compound	space group	functional	S K-edge linear dichroism [Mb]	BSE depth of the lowest-energy S K-edge XAS peak below the CBM [eV]
(SOF3)(BF4)	R3m	BSE on r²SCAN	1.79	5.9